Crystal  Symmetry  Functional  Bulk modulus K [GPa]
monoclinic WTiTaZrC4  #8  hybrid DFT (HSE06)  313
rhombohedral Ni2RhSc4  #166  SevenNet-l3i5 (machine-learned potential)  91